{"compound": "ordered GaP0.4As0.6", "space_group": "Imm2", "method": "PBEsol", "hole mass (harmonic mean over directions) [m_e]": 0.143}